DFT results

CsBaPaO4 in I4mm, No. 107 by r2SCAN meta-GGA → electron mass (in the ab plane) 18 m_e